We ran r²SCAN+D3(BJ)-ATM+SOC on CsRbGe2F6 (space group Pm) (remark: doubtful) and found that its effective mass of electrons is 2.74 m0.

When Cd3 Mg2 Se1 Te4 (space group I-4m2, tetragonal) is calculated with DFT (r2SCAN) (remark: without LO-TO splitting), the ω_max(Γ) is 273 cm^-1.

When CuAl5 (space group C2/m) is calculated with DFT (PBEsol), the elastic Debye temperature θD is 443.5 K.

We ran DFT (r2SCAN) on Nb1 Pd3 Zn2 (space group P4/mmm, tetragonal) and found that its basal-plane ρe-ph at room temperature is 15.42 μΩ-cm, its phonon-limited resistivity along the c axis at room temperature is 14.68 μΩ-cm, its EPC constant λ is 0.341 and its electronic mean free path ℓ at room temperature is 10.26 nm.